DFT results

MgCd2O3(11-20) (P3m1), film thickness 5.1 Å
functional: PBEsol
VBM depth below vacuum: 5.53 eV